Simulation summary

When a near-interface interstitial H atom in the pseudomorphic Al0.25Ga0.75As-on-GaAs(001) stack (0.1 Å deep in GaAs (interface 1), coordination 1 As + 1 Ga in charge state +1, 1 Ga in charge state -1) is calculated with HISS (remark: one site in one model; the same calculation in HSE06 missed its lab check), the ε(+1/-1) − E_VBM, GaAs is 1.02 eV.
When the reaction AlH3(N(CH3)3)* → AlH2(N(CH3)3)* + H* on Al/Sc-terminated Al3Sc(111) precovered with 2.5 Me-amd per nm² (2.03 nm² cell, Me-amd: N,N'-dimethylacetamidinate) is calculated with harmonic transition-state theory on rev-vdW-DF2 (remark: this method missed its lab check on clean surfaces' barriers; the layer rearranges into a higher form than its reference, and a lower one may exist; it may split as it lands; may be too fast, as any rise to the separated fragments isn't counted), the log₁₀ of the forward rate constant k_f (s⁻¹) at 200 °C is 12.0, the log₁₀ of the forward rate constant k_f (s⁻¹) at 300 °C is 12.1 and the log₁₀ of the forward rate constant k_f (s⁻¹) at 400 °C is 12.3.
We ran rev-vdW-DF2 on CF3CHO on the (100) surface of rhodium (remark: this method missed its lab check) and found that its adsorption energy E_ads (negative = bound) is -1.52 eV and its formation energy ΔE_f with respect to gaseous H2O, CH4, HF and H2 is 3.28 eV.
We ran PBEsol ΔSCF on r²SCAN+rVV10 geometries on a surface O atom (bonded to 2 Ta, and to Zr of the adsorbate; 1.7 Å below the adsorbate-free surface's top heavy atom) beside the adsorbed product of the step O-Zr(NMe2)3* + H2O → O-Zr(NMe2)2(OH)* + HNMe2 (earlier: Zr(NMe2)4 binds at O-H and loses NMe2 as HNMe2) on amorphous Ta2O5 surface with OH at an areal density of 4.7 nm⁻² (areal coverage of 0.79 per square nanometer) (remark: its lab check passed, but had no case like this; one small patch, and a learned potential made the glass; the surface is metastable, as it has a lower form; one NMe2 had taken a further hydrogen beforehand, which the equation doesn't show; the product may have lower forms) and found that its E_B(O 1s) (adsorbate-free surface E_vac = 0, calibrated to one experimental line) is 535.25 eV and its E_B(O 1s) − E_B(substrate O 1s) is -0.09 eV.
We ran RPBE on N_i–V_Al in Os2Al3 (space group I4/mmm, tetragonal) (vacant Al 2a site) (remark: not checked against measurements; a lower pair with a displaced host atom isn't counted; only metastable, as the same atoms are lower as a pair) and found that its formation energy relative to the most stable N site in the extreme Os-rich limit, where a native defect has zero formation energy is 2.34 eV, its formation energy relative to the most stable N site in the extreme Al-rich limit, where a native defect has zero formation energy is 3.60 eV and its ΔE_f relative to the most stable N site (midpoint chemical potentials) is 2.85 eV.
When Si_In–Si_In in bixbyite indium(III) oxide (charge +2, C1 symmetry, local vibrational mode: the 4th highest of 8 found about its light atoms) is calculated with DFT (r2SCAN) (remark: its lab check passed, but had no case like this; further local modes may be missing), the ω_harm is 773 cm^-1, the ω_harm (both defect Si atoms as ³⁰Si instead of ²⁸Si) is 765 cm^-1 and the harmonic frequency ω with an O atom 1.69 Å away from the defect's Si labeled as ¹⁸O instead of ¹⁶O is 755 cm^-1.
We ran r²SCAN+rVV10 on vacancy-compensated Ba-doped Pca2₁ Hf0.5Zr0.5O2, Ba on 3.12% of cation sites and vacancies on 1.56% of O sites (Zr16Hf15BaO63 SQS (one configuration), (111) film strained biaxially by -2%, collective polarization reversal, anions crossing the cation planes, Pbcm-mediated) and found that its average anion displacement during polarization switching, measured against the cations is 0.630 Å and its effective charge per anion over the polarisation reversal path is -2.04 e.
We ran DFT (r2SCAN) on a freestanding 0.72 nm (10-10) film of rhenium (space group P63/mmc, hexagonal) (conduction along [0001] at 300 K, 6 layers of atoms, each face ending in Re and cut 0.80 Å above the layer beneath) (remark: not checked against measurements) and found that its ballistic conductance divided by width (G_b/W) is 9.71 G₀/nm, its ballistic conductance per unit cross-sectional area is 1.05 ×10¹⁵ S/m², its ballistic conductance per area normalized to the bulk value is 0.694 and its conductivity normalised by its bulk value at the same constant τ is 0.382.